Formula	Space group	Method	Result
SrAgSi	I-4m2	r2SCAN	ρλ along the worst axis 25.3 ×10⁻¹⁶ Ω m²
Rh$_3$In$_2$Sn$_2$	R-3m	r2SCAN	ρλ along the worst axis 38.2 ×10⁻¹⁶ Ω m²
Ba$_5$In$_2$	Ibam	r2SCAN	ρλ along the worst axis 297 ×10⁻¹⁶ Ω m²; transport spin polarization P$_t$ 93 %
Pt$_2$ZrGa	Cmcm	r2SCAN	ρλ along the worst axis 69.8 ×10⁻¹⁶ Ω m²
La$_4$ZnSe$_2$S	P2/m	r2SCAN+rVV10	ρλ along the worst axis 43.2 ×10⁻¹⁶ Ω m²
WCoNi	Imm2	r2SCAN	ρλ along the worst axis 29.6 ×10⁻¹⁶ Ω m²
La$_2$GeSe	Pmmn	r2SCAN+rVV10	ρλ along the worst axis 178 ×10⁻¹⁶ Ω m²
Cu$_9$Se$_8$	P1	r2SCAN	ρλ along the worst axis 20.2 ×10⁻¹⁶ Ω m²